According to PW6B95-D3(BJ)//ωB97X-D3(BJ), the protolytic ligand substitution of NbI5(g) with CH3CH(CH3)OH(g) that produces Nb(CH3CH(CH3)O)I4(g) and releases HI(g) (remark: the same calculation in ωB97M-V missed its lab check on activation energies) has an activation enthalpy at 298 K relative to the separated reactants on the singlet surface of -1.5 kJ mol⁻¹.

At the r²SCAN level, the recoil ejection of Cl from the surface of Ge(100)-(2×1), with one Cl on each dimer atom (kick 25° from the outward normal at a random open azimuth to the Cl atom, which has 1 Cl-Ge bond to the surface and is outermost, 1.28 nm² cell at 0 K) shows a Cl–Ge internuclear separation for the bond holding it to the surface before the recoil is applied of 2.16 Å and a q_Bader of the kicked Cl (before the kick) of -0.49 e.

At the HISS level, a defect pair of an interstitial hydrogen atom and hafnium-site calcium (H_i–Ca_Hf) in monoclinic hafnia (space group No. 14) (M_tot = 0 μ_B at q = +1, M_tot = 1 μ_B at q = 0, metastable state at q = 0) (remark: one charge is never the lowest (negative U); the host also self-traps holes; such values missed their lab check) shows a vertical absorption energy for exciting a valence band electron to the defect at charge +1 of 6.42 eV.

At the HSE level, Si on Hf's site near the interface of HfO2 on Si(001) (HfO2 on the top face of Si(001), site bonded to 8 O in the amorphous HfO2, 3.6 Å from interface 1) (remark: one site in one model; shallow levels aren't counted; includes a wider rearrangement of the stack) shows a single stable charge state over the full range of E_F in the Si gap of 0.00 e.

According to rev-vdW-DF2, CH3CH adsorbed on C-precovered (10.7 nm⁻²) Al-terminated Al3Ti(110) (surface cell area 1.4 nm²) (remark: the surface itself rearranges; the layer rearranges into a lower form than its reference; the layer has a lower arrangement that the search missed; may include a further rebuilding of the surface) has an adsorbate-induced work function change of 0.08 eV and an ω_max of the adsorbate (harmonic) of 2958 cm⁻¹.

At the r²SCAN level, 30° Shockley partial dislocation with an Li interstitial in silicon (space group No. 227) (Burgers vector 1/6⟨112⟩, line along ⟨110⟩, glide plane (111), core structure: glide set, with its core atoms paired along the line, one defect per 15.4 Å of line) shows a shortest interatomic distance from Li in the bulk crystal (charge state +1) of 2.44 Å and a Lowdin charge of Li, bulk defect in charge state +1 of 0.75 e.

At the HSE06-D3(BJ)//r2SCAN+rVV10 level, the reaction Hf* + 4 F* + 3 iPrOH(g) → Hf vacancy + HfF(OiPr)3(g) + 3 HF(g) at a top Hf atom (originally bonded to 6 F; already out on the surface, 6.3 Å from its lattice site) on fluorinated m-HfO2(-111) with 18.3 F/nm² (reconstructed surface, 1.31 nm² cell) (remark: r2SCAN+rVV10 missed its lab check on which materials etch; the surface has many rebuilt forms, and lower ones may exist; the surface is metastable, as it has a lower form) shows a ΔE_rxn per atom removed (overall reaction) of 3.50 eV.

At the r2SCAN ΔSCF on r2SCAN+rVV10 geometries level, an O atom (in a molecule with no bond to the surface; bonded to C and Hf; O-C 1.43 Å, O-Hf 1.94 Å; one of 3 alike) of intact adsorbed Hf(OtBu)4 on β-Si3N4(0001) with 6.0 NH2 and 6.0 NH per nm² (coverage 0.67 per nm²) (remark: its lab check passed, but had no case like this) shows an O 1s binding energy (referenced to the vacuum level of the adsorbate-free surface, calibrated to one measured line) of 535.64 eV.

According to HSE, substitutional C on the Si site with added F near the SiO2/4H-SiC{0001} interface (0.8 Å deep in 4H-SiC, interface 1, Si-face (0001) 4H-SiC/SiO2) (remark: one site in one model; not checked against measurements) has a ΔE_pass (molecular F2 reference, E_F at 4H-SiC midgap, negative if exothermic) of -4.18 eV and a reaction energy of passivation by HF with 1/2 H2 released (negative if exothermic), E_F at mid-gap of 4H-SiC of -1.27 eV.

According to HSE, tin-site iron (Fe_Sn) in rutile tin dioxide (spin-polarized, total moment 3 μB at charge state +1 and 4 μB at charge state 0) (remark: a lower electronic state was found; such energies were too low in their lab check) has a vertical emission energy for radiative electron capture at charge state +1 of 1.36 eV and a vertical absorption energy for exciting a valence band electron to the defect at charge +1 of 1.50 eV.

According to DD-PBE0 on HSE06 geometries, a defect pair of an interstitial hydrogen atom and magnesium-site boron (H_i–B_Mg) in magnesium oxide (charge +1, spin 1/2, about Cs symmetry, nucleus: Mg with 6 O at 2.03 to 2.12 Å and 1 B at 2.52 Å, 2.52 Å from the atom with the most spin, mean of 2 alike) (remark: this charge is never the stable one) has an e²qQ/h for ²⁵Mg of -0.81 MHz and a site spin magnetisation (Voronoi-cell integration) of 0.003 electrons.

According to rev-vdW-DF2, a bilayer of α-In2Se3-type Al2Te3 (fourfold side up) on α-In2Se3-type Al2Te3 (fourfold side down) in AbBcA AbCcA stacking (stacking listed bottom to top, anions in uppercase) (remark: not checked against measurements; sensitive to the choice of valence shells) has a ΔE vs. AbBcA BcAaB stacking of 105.34 meV per unit cell and a perpendicular distance between facing atomic planes of neighbouring layers of 4.159 Å.

According to binary-encounter-Bethe (BEB) theory on Hartree-Fock orbitals with an ωB97M-V threshold, gaseous AsBr2 (name: arsenic dibromide) (remark: this method missed its lab check) has a peak electron-impact TICS of 11.7 Å².

At the optB86b-vdW on r2SCAN geometries level, dissolved Nb in PtAl2 (space group Fm-3m) (rich limits set by the pure elements or spontaneous vacancies, ignoring other compounds) (remark: the same calculation in r2SCAN missed its lab check) shows a Pt-rich equilibrium activation enthalpy of diffusion via V_Al, with its most stable site as the zero of energy of 2.05 eV and an equilibrium activation energy Q for diffusion via Al vacancies in the Al-rich limit, measured from its lowest-energy site of 3.38 eV.

According to HSE, a defect pair of germanium-site gallium and germanium-site aluminum (Ga_Ge–Al_Ge) in argutite (germania) (charge -1, spin 1/2, about Cs symmetry, nucleus: O with 3 Ge at 1.89 to 1.90 Å, 2.64 Å from the atom with the most spin, mean of 2 alike) has an isotropic ¹⁷O hyperfine constant A_iso of -3.74 MHz, a ¹⁷O dipolar hyperfine coupling T (A∥ = a_iso + 2T) of -4.81 MHz, a ¹⁷O C_Q of 7.74 MHz, an EFG asymmetry parameter η of 0.15, a site spin magnetisation (Voronoi-cell integration) of 0.024 electrons and a site-projected net spin of s character (PAW sphere) of 0.001 electrons.

At the PBEsol ΔSCF on HSE06+D3(BJ) geometries level, an S atom (bonded to 3 Mo at 2.35 to 2.37 Å; 3.1 Å from the defect's centre; 1.5 Å into the monolayer MoS2 from the other interface) at an S vacancy (charge -2; spin moment 2 μB; 1.5 Å into the monolayer MoS2 from the interface) in a stack of a-HfO2/ML-MoS2 (remark: atoms' shifts narrowly missed their lab check; one small model of the interface; the mean of any spin-split line) shows a S 2p core-level shift relative to the same atom in the defect-free structure of -0.83 eV.